Calculated properties

1. (11-20)-oriented Ag5Cu surface (space group #164), 8.5 Å film: DFT (PBEsol) surface energy 1.18 J/m2
2. (110)-oriented Ba8AuIn2 surface (space group #12), 11.2 Å film: r2SCAN+SOC surface energy 0.45 J/m2
3. (100)-oriented perovskite rubidium copper trifluoride surface (space group #140), 5.9 Å film: r2SCAN+SOC (remark: doubtful: it includes the strain energy of another functional's geometry) surface energy 0.39 J/m2
4. (001)-oriented NaIn2I3 surface (space group #71), 21.5 Å film: DFT (r2SCAN) surface energy 0.12 J/m2
5. (10-10)-oriented YAuO2 surface (space group #194), 12.2 Å film: MACE-MPA-0+D3(BJ) (machine-learned potential) surface energy 1.03 J/m2
6. La2YNi (space group P4mm), (110) surface, 4.9 Å film: r2SCAN+rVV10 surface energy 0.85 J/m2
7. (001)-oriented LiInSi2O6 clinopyroxene surface, 7.6 Å film: HSE12 (remark: doubtful: it includes the strain energy of another functional's geometry) surface energy 1.47 J/m2
8. Hf4RhPd (space group Cmmm), (010) surface, 10.5 Å film: PET-MAD-S 1.6 (machine-learned potential) surface energy 2.68 J/m2
9. (001)-oriented Zr2ZnC surface (space group #63), 9.1 Å film: DFT (r2SCAN) surface energy 1.71 J/m2
10. (100)-oriented TiSi2C3 surface (space group #44), 9.4 Å film: DFT (PBEsol) surface energy 2.28 J/m2
11. (001)-oriented ScPd4Au5 surface (space group #2), 18.2 Å film: WC (remark: doubtful: it includes the strain energy of another functional's geometry) surface energy 1.60 J/m2
12. (11-20)-oriented Sc2Au4ZnGa surface (space group #166), 11.5 Å film: hybrid DFT (HSE06) (remark: doubtful: it includes the strain energy of another functional's geometry) surface energy 1.03 J/m2
13. cesium hexachlororuthenate(IV) (space group #225), (110) face, 14.3 Å film: DFT (r2SCAN) (remark: doubtful: the reference from which the result counts may be unsound) surface energy 0.07 J/m2
14. (11-20)-oriented TaWN2 surface (space group #156), 6.0 Å film: DFT (r2SCAN) (remark: doubtful: the cells may differ in a second way, such as a distortion that only some of them made, so their differences needn't come from the stated change) surface energy 1.19 J/m2
15. (010)-oriented Sc3Ir2Co surface (space group #65), 20.1 Å film: hybrid DFT (HSE06) (remark: doubtful: it includes the strain energy of another functional's geometry) surface energy 1.96 J/m2
16. (100)-oriented Pb2SnSSe2 surface (space group #44), 8.5 Å film: hybrid DFT (HSE06) surface energy 0.18 J/m2
17. (001)-oriented PtPd8 surface (space group #139), 7.8 Å film: DFT (r2SCAN) surface energy 1.77 J/m2
18. (100)-oriented Mg3SSe2 surface (space group #71), 5.7 Å film: DFT (PBEsol) surface energy 1.01 J/m2
19. HgZn3STe3 (space group Amm2), (010) surface, 12.7 Å film: r2SCAN+rVV10 surface energy 0.47 J/m2
20. SrIr2CuGa4 (space group R-3m), (11-20) surface, 10.6 Å film: PET-OMat-S (machine-learned potential) surface energy 0.88 J/m2
21. (100)-oriented Ca2MgSe3 surface (space group #71), 4.0 Å film: DFT (LDA) (remark: doubtful: it includes the strain energy of another functional's geometry) surface energy 0.74 J/m2
22. (001)-oriented Ag2TlAsS4 surface (space group #23), 12.1 Å film: HISS (remark: doubtful: it includes the strain energy of another functional's geometry) surface energy 0.14 J/m2
23. (10-10)-oriented Mn2Ge surface (space group #194), 7.1 Å film: SevenNet-0 (machine-learned potential) surface energy 1.52 J/m2
24. MgRuCoSi (space group F-43m), (110) surface, 12.3 Å film: DFT (PBEsol) surface energy 1.93 J/m2